Task: estimate the GGA-PBE result for Sn4CsAs3 in P4/mmm.
Answer: computed energy gap 0.00 eV

Q: What does r²SCAN give for Y3Pd4 in R-3 (+3% uniaxial strain along [0001])?
A: The computed energy gap is 0.00 eV.

Q: What does GGA-PBE give for Zr3N2O3 in Cmcm (remark: doubtful: the k-points may have missed a band edge, or a crossing of bands)?
A: The computed energy gap is 2.86 eV.

Task: estimate the optB86b-vdW result for SnGe in C2/m (+1.5% isotropic strain within the (001) plane).
Answer: computed energy gap 0.00 eV